First-principles data

We ran r2SCAN+rVV10//rev-vdW-DF2 on the reaction Me-amd* + HI* → HMe-amd* + I* on Ir(111) (HMe-amd: N,N'-dimethylacetamidine, Me-amd: N,N'-dimethylacetamidinate) (remark: the same calculation in rev-vdW-DF2 missed its lab check) and found that its activation energy E_a (reference: reactants adsorbed separately) is 0.23 eV.
We ran rev-vdW-DF2 on the reaction cyclo[C(CHC)CHCCHCHCH]* → cyclo[C(CHC)CCCHCHCH]* + H* on Ru(10-11) (remark: not checked against measurements) and found that its reaction energy E_rxn, non-interacting separate adsorbates is -0.19 eV.
When a Zn atom (neighbours O at 1.84, 1.92 and 1.93 Å; nearest metal Ga at 3.06 Å; 2.03 Å from the defect) at an O vacancy (charge +1; the missing O was bonded to 1 In, 1 Ga and 1 Zn; nearest metals Ga at 1.9 Å, Zn at 2.0 Å, In at 2.9 Å, Ga at 3.1 Å and Ga at 3.2 Å) in amorphous In-Ga-Zn oxide (In:Ga:Zn = 1:2:1) is calculated with r2SCAN (remark: not checked against measurements; a learned potential made the glass; the isotropic part lacks core polarization; this form is never the stable one in HSE06), the Fermi contact term a_iso for ⁶⁷Zn is 40.9 MHz, the ⁶⁷Zn hyperfine coupling A_xx (smallest-magnitude principal value) is 33.7 MHz, the zinc-67 principal hyperfine parameter A of intermediate magnitude is 36.4 MHz and the principal ⁶⁷Zn HFCC (largest in magnitude) is 52.8 MHz.
When cubic Li₂AuGa (F4̄3m, cubic) is calculated with r2SCAN+SOC + Boltzmann transport (remark: the same calculation in r2SCAN missed its lab check), the electron mean free path λ at 295 K, from the ρλ product and the phonon-limited resistivity is 10.2 nm and the current-weighted mean electron scattering length λ_mfp at 295 K is 10.5 nm.
We ran HSE06 on Sb on N's site in wurtzite GaN (P63mc) (charge +2, spin 1, about C1 symmetry, nucleus: Ga with 3 N at 1.91 to 1.92 Å and 1 Sb at 2.44 Å, 2.44 Å from the atom with the most spin) (remark: the ground state is unsure; the isotropic part lacks core polarization) and found that its smallest-magnitude principal value of the ⁶⁹Ga hyperfine tensor is -34.9 MHz, its ⁶⁹Ga A-tensor eigenvalue of intermediate magnitude is -41.0 MHz and its ⁶⁹Ga principal hyperfine coupling constant (largest in magnitude) is -41.2 MHz.
When a Si atom (bonded to 3 H and N, and to O of the surface) of intact adsorbed SiH3(NiPr2) on hydroxyl-covered monoclinic HfO₂(1̄11) with OH densities of 2.3 nm⁻² (terminal) and 2.3 nm⁻² (bridging) (coverage 0.76 per nm²) is calculated with r2SCAN ΔSCF on r2SCAN+rVV10 geometries (remark: not checked against measurements), the Si 2p3/2 core-level shift with respect to gaseous SiH₃(NiPr₂) (its Si bound to 3 H and N) is -0.52 eV, the initial-state part of the Si 2p3/2 shift (relative to Si bonded to 3 H and N in gaseous SiH3(NiPr2)) is 1.00 eV and the final-state (screening) part of the Si 2p3/2 shift (relative to Si bonded to 3 H and N in gaseous SiH3(NiPr2)) is -1.52 eV.
When a C atom (in C3H9Si; bonded to 3 H and Si; one of 3 alike) of the adsorbed product of the step O-H* + SiMe3(NMe2) → O-SiMe3* + HNMe2 on dehydrated amorphous SiO₂ surface exposing strained silicon atoms and bearing 1.4 free OH groups per square nanometer (coverage 0.69 per nm²) is calculated with PBEsol ΔSCF on r2SCAN+rVV10 geometries (remark: not checked against measurements; one small patch, and a learned potential made the glass; the surface is metastable, as it has a lower form; the product may have lower forms), the C 1s binding energy shift vs. C bound to 3 H and Si in gas-phase DMATMS is -0.13 eV.
We ran DD-r2SCAN on a S–Ni defect pair (S(Si)–Niᵢ) in Si-I (net spin 0 μB at charge 0 and 1 μB at charge -1, in a metastable form at charge 0) (remark: it has rearranged away from the named sites; such values missed their lab check) and found that its free-to-bound emission linewidth at 0 K (electron capture in charge state 0) is 0.11 eV and its FWHM at 0 K of the luminescence from hole capture by a centre of charge -1 is 0.11 eV.
We ran r2SCAN+rVV10//rev-vdW-DF2 on the reaction Al(EtCp)Cl* → Al(EtCp)* + Cl* on Al/Ir-terminated IrAl(110) (remark: the same calculation in rev-vdW-DF2 missed its lab check) and found that its E_TS − E_IS, with the adsorbed reactant as initial state is 1.34 eV.
When P incorporated on the O sublattice in corundum (Al₂O₃) (in its lowest form at each charge) is calculated with HSE06 (remark: not checked against measurements), the relaxation volume in charge state -1 with the Fermi level at the valence band maximum is 19.4 Å³, the relaxation volume for q = -1, E_F at the CBM is 11.2 Å³, the dE_f/dε_∥ ((001) biaxial strain, tension positive, charge state -1, E_F = E_VBM) is -595 meV/%, the lowest slope of formation energy vs. tensile strain among defect orientations, uniaxial stress along [100], charge -1, Fermi level at the valence band maximum is -218 meV/% and the max ∂E_form/∂ε for [100] uniaxial stress, tension positive, maximum taken over orientations, charge state q = -1, ε_F = VBM is -189 meV/%.
When thermal ALD of molybdenum by successive exposures of Mo(110) to allyl(cyclopentadienyl)molybdenum dicarbonyl, O₂ and NH₃ (doses: 10 Pa for 2 s then 100 Pa for 10 s then 100 Pa for 10 s, with 5 s purges) is calculated with a mean-field microkinetic model on rev-vdW-DF2 (worse than guessing on published processes) (remark: this model missed its lab check; the precursor already loosens a ligand as it lands; the model has no sink for the precursor's carbon, so any that stays limits growth; saturation is unsure, as dense layers rebuild the surface; self-limited growth), the net growth per cycle (GPC) of Mo at 400 °C is 1.4 atoms/nm².
We ran PW6B95-D3(BJ)//ωB97X-D3(BJ) on the reaction of SiCl(CH₃)₃ with HCOOH to form SiCl(CH₃)₂(OCHO) and CH₄ in the gas phase (remark: the same calculation in ωB97M-V missed its lab check on activation energies) and found that its enthalpy barrier at 298 K with respect to the free reactants on the singlet potential energy surface is 146.0 kJ mol⁻¹.
When a surface O atom (bonded to 3 Zr; 2.3 Å below the surface's top heavy atom; one of 6 alike) of hydroxylated monoclinic ZrO₂(1̄11) slab carrying 2.3 terminal OH groups, 2.3 bridging OH groups and 2.3 H₂O molecules per square nanometer of surface is calculated with PBEsol ΔSCF on r2SCAN+rVV10 geometries (remark: its lab check passed, but had no case like this), the O 1s XPS binding energy on the vacuum scale with single-line experimental calibration is 534.34 eV and the binding energy offset of the oxygen 1s photoemission peak from the substrate's own peak is -0.32 eV.
When Ga at the Σ9 symmetric tilt grain boundary with [11̄0] tilt axis and (221) habit plane in fcc Ag (one solute atom per 0.76 nm²) is calculated with PBEsol (remark: only its sign in r2SCAN was checked against measurements), the Rice-Wang strengthening energy per solute atom (positive = strengthening, negative = embrittling), solute in its most stable site on either fracture surface is 0.05 eV.
We ran a collision-limit estimate on PBE0-D3(BJ) on the gas-phase reaction Si(CH2SiMe3)(NMe2)3 → Si(NMe2)3 + CH2SiMe3 (remark: not checked against measurements) and found that its upper bound on log10(k∞/s⁻¹) at 200 °C is -19.0, its upper bound on log10(k∞/s⁻¹) at 300 °C is -11.8 and its upper bound on log10(k∞/s⁻¹) at 400 °C is -6.8.
We ran ωB97X-D3(BJ) on gaseous AlH2(NEtMe)⁻ (doublet, anion of: (ethylmethylamido)dihydridoaluminium) (remark: the ion is at best metastable) and found that its Hirshfeld charge on Al is -0.09 e, its stockholder (Hirshfeld) charge on each H atom attached solely to the central Al is -0.24 e, its Hirshfeld group charge of the methylethylamido (NMeEt) ligand is -0.44 e, its Hirshfeld N_α − N_β for the Al atom is 0.78, its Hirshfeld spin population of each monatomic H ligand on the central Al is 0.05 and its integrated Hirshfeld spin density on the ethylmethylamido ligand is 0.12.
When the reaction AlCpI* → AlI* + (Cp)* on Al-terminated γ-TiAl(110) is calculated with r2SCAN+rVV10//rev-vdW-DF2 (remark: this method puts whole depositions too far uphill; the slab's lower magnetic state isn't used), the reaction energy E_rxn, non-interacting separate adsorbates is 0.23 eV.
When a CuInP2S6-type monolayer of CuInP2S6 in its polar form (the polar form is taken with its dipole pointing up, in an applied vertical field D/ε0, positive upward, atoms held fixed) is calculated with HSE06 on r2SCAN+rVV10 geometries (remark: not checked against measurements), the calculated energy gap in an applied field of -2 V/nm is 2.818 eV, the calculated energy gap in an applied field of 0 V/nm is 2.843 eV and the calculated energy gap in an applied field of 2 V/nm is 2.855 eV.
When the reaction SiH2I2* → SiH2I* + I* on Si-terminated PtSi(011) (axes b < a < c) precovered with 3.8 CH2CHCH2 per nm² (1.58 nm² cell) is calculated with rev-vdW-DF2 (remark: this method missed its lab check on clean surfaces' barriers; the barrier may be too high, as the path starts above the reactants' lowest state; it binds differently on the clean surface), the TS energy shift, covered minus clean surface, gas-referenced is 0.92 eV.
We ran transition-state theory on r2SCAN+rVV10 on the reaction O-[C6H11]* + Hf(NMe2)4 → O-Hf(NMe2)3* + [C6H11]NMe2 (Hf(NMe2)4 = tetrakis(dimethylamido)hafnium) at a full inhibitor layer of 3-hexyne (bound by hexyne + H* → C6H11*; 2.7 per nm²) on amorphous TiO₂ with 4.1 OH per 100 Å² of surface (1.46 nm² cell, gas at 10 Pa) (remark: not checked against measurements; one patch of a glass that a learned potential made; with estimated vibrations) and found that its common logarithm of the net per-site reaction rate in s⁻¹ at 150 °C, competition from other reactions ignored is -9.0, its common logarithm of the net per-site reaction rate in s⁻¹ at 250 °C, competition from other reactions ignored is -8.5 and its common logarithm of the net per-site reaction rate in s⁻¹ at 350 °C, competition from other reactions ignored is -8.1.
We ran HSE06 ΔSCF on r2SCAN geometries on an In atom (with a share of the trapped electrons; neighbours O at 2.13, 2.16, 2.16 and 2.37 Å; nearest metal Zn at 2.58 Å; 4.56 Å from the defect) at interstitial H (charge -1; as a hydroxyl; nearest metals Ga at 2.5 Å, Ga at 2.5 Å, Zn at 2.6 Å, Zn at 3.0 Å and In at 3.3 Å) in amorphous InGaZnO4 (remark: not checked against measurements; a learned potential made the glass; it may ionize in a larger cell; metals trap two of the electrons, and in HSE06 such forms are almost never as stable as charge +1; includes a lasting rearrangement of the glass; without the cell's charged background, about 0.2 eV higher per unit of positive charge) and found that its In 3d chemical shift in binding energy, referenced to the average of all In sites in the defect-free film is -1.01 eV.
We ran rev-vdW-DF2//r2SCAN+rVV10 on phenol adsorbed on bare W(110) (1.13 nm² cell) (remark: this method missed its lab check on desorption) and found that its non-dissociative adsorption energy (negative if bound) is -2.67 eV.
We ran HISS on hydrogen-occupied oxygen vacancy (one H) in a-In-Ga-Zn-O, metal atomic ratio In:Ga:Zn = 3:2:1 (remark: a learned potential made the glass; not checked against measurements; leaves out levels buried in the valence band; some of its traps are shallow in r2SCAN, and may ionise in a larger cell) and found that its std. dev. over sites of the occupied defect KS level, charge -1 is 0.50 eV.
We ran r2SCAN+rVV10 on the •Ga≡N3 defect near the SiO₂/GaN(11̄00) interface (0.7 Å into the GaN from interface 1, total charge 0, reaction: Ga• + H2 → Ga-H + H) (remark: one path at one site in one model; the end was held apart, and is no minimum; a doubtful saddle; no saddle lies above both ends; not checked against measurements) and found that its E_TS − E_FS is 0.00 eV.
We ran CCSD(T)//ωB97X-D3(BJ) on the CH₃CF₂CF₂⁺ + F + 2e⁻ channel in electron ionization of gaseous CF₃CF₂CH₃ (parent molecule: 1,1,1,2,2-pentafluoropropane) and found that its thermochemical threshold at 0 K is 13.98 eV.
We ran rev-vdW-DF2 on SiI₃CH₂CHCH₂ on Co/Si-terminated CoSi(100) and found that its zero-point energy change on adsorption (ΔZPE) is 0.01 eV, its net QTAIM charge on the adsorbate is -0.13 e, its adsorption-induced work function change at a coverage of one adsorbate per 1.17 nm² is -0.69 eV and its top harmonic vibrational frequency of the adsorbed species is 3068 cm⁻¹.
When a bilayer of H-MoSTe (S-Mo-Te from the bottom) on MoSe2 sliding from AbA BaB to AbA CbC stacking (sites lettered from the bottom, anions in capitals, strained to a common lattice) is calculated with optB86b-vdW (remark: not checked against measurements; sensitive to the choice of valence shells), the layer-layer binding energy in the AbA BaB registry is 25.07 meV/Å², the sliding energy barrier from AbA BaB stacking is 18.68 meV per unit cell, the sliding barrier per unit area E_b/A from AbA BaB stacking is 1.963 meV/Å², the lateral sliding barrier from the AbA CbC-stacked structure is 11.16 meV per unit cell and the peak interfacial shear stress for layers sliding out of the AbA BaB configuration is 459 MPa.
We ran ωB97M-V/SMD//B3LYP-D4 on the NH₃-aided reaction of SiF₃-N(SiH₃)₂ (SiN cluster model) with liquid water to break the Si-N bond (3 further explicit waters, etchant at 1 mol/L, associative path) (remark: this method missed its lab check; ωB97M-V's Si-N barriers are far below those from measured etch rates) and found that its gas-phase electronic energy term in the Gibbs free energy barrier ΔG‡ at 25 °C is 63.1 kJ mol⁻¹, its implicit-solvent correction to the activation free energy at 25 °C is 8.5 kJ mol⁻¹, its ZPE contribution to ΔG‡ at 25 °C is -14.1 kJ mol⁻¹, its ΔH‡_thermal (25 °C, excl. ZPE) is -1.3 kJ mol⁻¹ and its entropic barrier −TΔS‡ at 25 °C is 1.8 kJ mol⁻¹.
When the gas-phase dissociation AsCl2(SMe) → AsCl2 + SMe is calculated with r2SCAN-D4//ωB97X-D3(BJ) (remark: not checked against measurements), the 0 K bond dissociation energy is 2.42 eV.
When the isolated neutral K–Pd diatomic system (lowest electronic state found, head-on collision, by centre-of-mass energy) is calculated with scalar-relativistic LDA (remark: not checked against measurements), the internuclear separation at closest approach for E = 1 eV is 1.767 Å, the internuclear separation at closest approach for E = 3 eV is 1.670 Å, the internuclear separation at closest approach for E = 10 eV is 1.494 Å, the internuclear separation at closest approach for E = 30 eV is 1.285 Å, the internuclear separation at closest approach for E = 100 eV is 1.026 Å and the internuclear separation at closest approach for E = 300 eV is 0.804 Å.
When pentakis(dimethylamido)tantalum adsorbed on bare copper(111) (0.88 nm² cell) is calculated with RPBE//r2SCAN+rVV10 (remark: not checked against measurements; crowded by its periodic images), the non-dissociative adsorption energy (negative if bound) is 0.72 eV.
We ran transition-state theory with Eckart tunneling on PBE0-D3(BJ)//ωB97X-D3(BJ) on the gas-phase reaction Al(CH3CH(CH3)O)(CH3)2 + cyclo[OSiH2OSiH2OSiH2OSiH2] → Al(OSiH2OSiH2OSiH2OSiH2OCH(CH3)2)(CH3)2 (second reactant: a molecular model of a siloxane ring of four Si; surface modeled: silica) (remark: not checked against measurements; overstated, as the saddle lies below the reactants) and found that its log10 k at 100 °C (high-pressure limit, k in cm³ molecule⁻¹ s⁻¹) is -9.6, its log10 k at 200 °C (high-pressure limit, k in cm³ molecule⁻¹ s⁻¹) is -9.6, its log10 k at 300 °C (high-pressure limit, k in cm³ molecule⁻¹ s⁻¹) is -10.1 and its log10 k at 400 °C (high-pressure limit, k in cm³ molecule⁻¹ s⁻¹) is -11.0.